Computed values

Within RPBE, a periodically ordered alloy containing 1 In_Al per 8 Al lattice sites in aluminium nitride (AlN) in No. 186 (B4 parent lattice, cell formula Al₇InN₈, cell symmetry P3m1, total charge 0, tensile axis [0001], uniaxial stress conditions) is found to have a true tensile stress at 13.8% strain of 29.8 GPa.

Within DFT-PBEsol, titanium mononitride (TiN) in No. 225 ([111] tensile test under a steady hydrostatic tensile preload of 2 GPa, otherwise free to deform, stress and strain zeroed after preloading) (remark: past the first instability in r2SCAN) is found to have a true tensile stress at 15% strain of 58.0 GPa, a true tensile stress at 17.5% strain of 65.9 GPa, a true tensile stress at 20% strain of 73.2 GPa, a true tensile stress at 22.5% strain of 79.8 GPa, a true tensile stress at 25% strain of 85.7 GPa and a true tensile stress at 27.5% strain of 91.0 GPa.

Within RPBE, indium(III) phosphide (InP) in No. 216 ([100] tensile test under a steady hydrostatic tensile preload of 2 GPa, otherwise free to deform, stress and strain zeroed after preloading) is found to have a true tensile stress at 30% strain of 13.7 GPa, a true tensile stress at 32.5% strain of 13.9 GPa, a true tensile stress at 35% strain of 13.9 GPa, a true tensile stress at 37.5% strain of 13.8 GPa and a true tensile stress at 40% strain of 13.6 GPa.

Si in Fd-3m (under a constant hydrostatic tension of 2 GPa, in tension along [100], other stresses relaxed, stress and strain counted from the hydrostatic state) was studied in DFT-r2SCAN, where its true tensile stress at 15% strain equals 20.3 GPa, its true tensile stress at 17.5% strain equals 23.0 GPa, its true tensile stress at 20% strain equals 25.3 GPa, its true tensile stress at 22.5% strain equals 27.0 GPa, its true tensile stress at 25% strain equals 28.1 GPa and its true tensile stress at 27.5% strain equals 28.8 GPa.